Simulation summary

Q: What does PBE give for a neutral Mg vacancy (site 1 of 3) in Mg6CdZnO8 in P4/mmm (32-atom cell) (remark: doubtful: the moment doesn't fit the electron count, so bands are partly filled on this k-mesh)?
A: The cell spin magnetic moment is 1.377 Bohr magnetons and the maximum atom-resolved spin moment is 0.117 Bohr magnetons.

Task: estimate the PET-OMAD-S (machine-learned potential) result for hafnium zirconium carbide (Hf₄ZrC₅) in C2/m, monoclinic.
Answer: mean atomic volume 12.3 Å^3/atom

Q: What does PBEsol give for a neutral Ga-on-In antisite defect (site 2 of 2) in In₃GaP₂As₂ in Amm2, orthorhombic (32-atom cell, from the pure elements)?
A: The energy of formation is -0.23 eV.

Task: estimate the PBEsol result for a neutral Cs-site vacancy in cesium lithium iron bromide (Cs₄LiFeBr₈) in P4/mmm, tetragonal (28-atom cell) (remark: doubtful: the moment doesn't fit the electron count, so bands are partly filled on this k-mesh).
Answer: cell spin magnetic moment 6.502 Bohr magnetons and maximum atom-resolved spin moment 2.617 Bohr magnetons

Task: estimate the PBEsol result for AgTe₂Se in I4/mmm, tetragonal (remark: doubtful: the cell and its end members may not have kept one structure).
Answer: mixing enthalpy with respect to Im-3m AgTe₃ and Im-3m AgSe₃ -27.14 meV per atom

Task: estimate the PBE result for titanium molybdenum nitride (TiMoN₂) in P3m1, trigonal.
Answer: N(E) within ~0.4 eV of EF 0.491 states/eV per atom

Q: What does PBE give for TaNbC in P3m1?
A: The unit-cell parameter a is 3.128 Å, the c-axis lattice parameter is 4.974 Å, the ρ is 11.26 g cm⁻³, the nearest-neighbor distance averaged over all atoms is 2.195 Å and the minimum nearest-neighbour distance is 2.191 Å.

Q: What does r²SCAN give for the (001) surface plane of platinum germanide (PtGe₂) in Pnnm, orthorhombic (4.4 Å film)?
A: The surface energy σ is 1.09 J/m^2.

Task: estimate the PBE result for RuNiSi4 in P4/mmm.
Answer: N(E) within ~0.2 eV of EF 0.349 states/eV per atom

Q: What does PBE give for the phenacite-type Ge₃N₄(0001) surface (6.2 Å film) (remark: doubtful: it includes the strain energy of another functional's geometry)?
A: The surface energy σ is 1.87 J/m^2.

Task: estimate the LDA+SOC result for the (110) surface plane of tin germanide (SnGe) in F-43m, cubic (10.8 Å film, hydrogen-capped).
Answer: EA 4.12 eV

Task: estimate the r²SCAN result for intermetallic Fe₂Pt₃PdNi₂ in Cmmm, orthorhombic.
Answer: N(E) within ~0.4 eV of EF 0.615 states/eV per atom, spin polarization near EF -56.03 % and maximum atom-resolved spin moment 3.499 Bohr magnetons

Measurements on undoped PbS (Fm-3m) find a band gap of 0.39 eV (300 K).
Q: What does GLLB-SC give for a Te substitutional on S in galena (PbS) (1 in 16)?
A: The calculated maximum bandgap in the neighbourhood of the Fermi energy is 1.131 eV and the calculated gap between the highest occupied and lowest unoccupied levels is 1.131 eV.

Task: estimate the PET-MAD-S 1.6 (machine-learned potential) result for intermetallic Th₃Rh₃Al₂Ga in Amm2, orthorhombic.
Answer: heat of formation -0.98 eV per atom

Q: What does PBEsol give for an Al substitutional on Fe in intermetallic ScTaFe₂ in Fm-3m, cubic (1 in 16)?
A: The substitution energy is 0.60 eV.

Task: estimate the WC result for an O substitutional on N (next to 1 Al, 2 Ga and 1 Sc) in scandium gallium aluminum nitride (ScGaAl₂N₄) in Pm, monoclinic (under +1.6% of biaxial strain in the (001) plane ({10-10} on the underlying hexagonal axes), 25% O) (remark: doubtful: the moment doesn't fit the electron count, so bands are partly filled on this k-mesh).
Answer: cell spin magnetic moment 0.566 Bohr magnetons and maximum atom-resolved spin moment 0.083 Bohr magnetons

Task: estimate the vdW-DF-cx result for a neutral In-on-Al antisite defect (6-fold site) in scandium indium aluminum nitride (Sc₂InAl₂N₅) in Cm, monoclinic (30-atom cell, from the pure elements) (remark: doubtful: it includes the strain energy of another functional's geometry).
Answer: energy of formation 3.19 eV

Task: estimate the PBEsol result for the (11-20) surface plane of gallium aluminum phosphide (Ga₄AlP₅) in R3m, rhombohedral (7.6 Å film) (remark: doubtful: it includes the strain energy of another functional's geometry).
Answer: surface energy σ 0.88 J/m^2

Task: estimate the PBEsol result for sodium lithium hydride (NaLiH₂) in P4/mmm, tetragonal.
Answer: relative permittivity εr (electronic contribution, averaged over directions) 3.642, n_avg (long-wavelength limit, mean over directions) 1.908 and refractive index difference ne − no -0.014

Q: What does PBE give for GeC₂N₄ in Pn-3m, cubic?
A: The ρ is 1.543 g cm⁻³, the nearest-neighbor distance averaged over all atoms is 1.290 Å, the unit-cell parameter a is 6.901 Å and the average bond length from Ge to its 4 closest atoms is 1.779 Å.

Task: estimate the PBEsol result for a Cu substitutional on Li in intermetallic Li₃Ag in P6₃/mmc, hexagonal (1 in 18).
Answer: N(E) within ~0.4 eV of EF 0.337 states/eV per atom

Task: estimate the RPBE result for hafnium tin oxide (HfSnO₄) in C2/m, monoclinic.
Answer: heat of formation -2.35 eV per atom

Q: What does PBE give for the intermetallic HfW(110) surface in Pm-3m, cubic (9.3 Å film)?
A: The N(E) within ~0.2 eV of EF is 1.391 states/eV per atom.

Experiment gives Co (fcc, Fm-3m) a work function of 5 eV.
Q: What does PBE give for the Co(001) surface in Fm-3m, cubic (14.1 Å film)?
A: The electron work function is 4.63 eV.